DFT results

| Formula | Space group | System | Theory | Remark | Formation energy E_f [eV] |
|---|---|---|---|---|---|
| Ti3S5Te | P3m1 | neutral S vacancy (site 5 of 5), 36-atom cell, from the pure elements | HSE06+D3(BJ) | doubtful: it includes the strain energy of another functional's geometry | 3.62 |
| HfS₈TiZr₂ | Cm, #8 | Hf_{Zr}× (site 2 of 2), 24-atom cell, from the pure elements | PET-OMat-S+D3(BJ) (machine-learned potential) | - | -0.12 |
| Ti2WIn | P4/mmm | neutral W-on-In antisite, 32-atom cell, from the pure elements | r2SCAN | - | 1.49 |
| GaInSe₃ | Cc, #9 | Vac_{Se}× (next to 1 Ga and 1 In), 30-atom cell, from the pure elements | PBEsol | - | 1.17 |
| CaCu₂Mg₂ | I4/mmm, #139 | Cuᵢ×, 25-atom cell, from the pure elements | OFR2 | doubtful: it includes the strain energy of another functional's geometry | 1.03 |
| BaNpO₈P₂ | C2/c, #15 | Vac_{O}× (site 3 of 4), 48-atom cell, from the pure elements | PBEsol | - | 4.58 |
| CuSe₂Te₂ | P1̄, #2 | Vac_{Te}×, 30-atom cell, from the pure elements | HSE06 | doubtful: it includes the strain energy of another functional's geometry | 0.05 |
| Al₄HfTa | F4̄3m, #216 | Vac_{Al}×, 24-atom cell, from the pure elements | r2SCAN | - | 0.56 |
| Ag₄CaY₃ | P4/mmm, #123 | Vac_{Y}× (site 3 of 3), 32-atom cell, from the pure elements | HSE06 | doubtful: it includes the strain energy of another functional's geometry | 2.34 |
| AlIn₃Sb₄ | P3m1, #156 | Vac_{Sb}× (site 4 of 4), 32-atom cell, from the pure elements | MS1 | doubtful: it includes the strain energy of another functional's geometry | 2.45 |
| CdMg₃S₈Zn₄ | P3m1, #156 | Cd_{Zn}× (site 4 of 4), 64-atom cell, from the pure elements | PBEsol | - | 0.37 |
| Co₆NiSi₇ | C2/m, #12 | Bᵢ×, 28-atom cell, from the pure elements | PET-OMat-S (machine-learned potential) | doubtful: the cells may differ in a second way, such as a distortion that only some of them made, so their differences needn't come from the stated change | 1.30 |
| Fe2TlS2 | I4/mmm | neutral H interstitial, 25-atom cell, from the pure elements | r2SCAN | - | 1.08 |
| Au5Ag4In2 | Pbam | neutral Au-on-In antisite, 44-atom cell, from the pure elements | PET-MAD-S 1.6 (machine-learned potential) | - | 0.37 |
| O₄V₂Zn | R3m, #160 | Va_{O}× (site 4 of 4), 28-atom cell, from the pure elements | PBEsol | doubtful: the cell isn't fully relaxed | 4.95 |
| NbTa₁₁ | C2/m, #12 | Vac_{Ta}× (site 3 of 5), 36-atom cell, Ta-rich | PBEsol | - | 3.25 |
| Al₁₁LaRh | P1̄, #2 | Vac_{Al}× (next to 8 Al and 2 Rh), 26-atom cell, from the pure elements | PBEsol | - | 0.46 |
| Co6ZrSi4 | P-6m2 | neutral Si-on-Co antisite (12-fold site), 33-atom cell, from the pure elements | r2SCAN | - | 0.88 |
| rorisite (CaFCl) | P4/nmm | neutral Cl vacancy, under +1.2% of biaxial strain in the (001) plane, 24-atom cell, from the pure elements | LDA | doubtful: it includes the strain energy of another functional's geometry | 5.13 |
| Y8As3Te4Se | R-3m | neutral Te interstitial, 32-atom cell, from the pure elements | r2SCAN | - | 2.92 |
| Cd₄MgS₈Zn₃ | Pm, #6 | Vac_{S}× (site 5 of 8), 32-atom cell, from the pure elements | HSE06 | doubtful: it includes the strain energy of another functional's geometry | 2.70 |
| N₄Nb₃Zr | P6̄m2, #187 | Vac_{Nb}× (site 1 of 2), 32-atom cell, from the pure elements | PBEsol | - | 3.29 |
| Ge₃Sn | R3̄m, #166 | Sn_{Ge}× (site 3 of 3), 32-atom cell, Ge-rich | r2SCAN | - | 0.24 |
| La₂RuZn₃ | R3̄m, #166 | La_{Ru}×, 24-atom cell, from the pure elements | r2SCAN | - | 1.00 |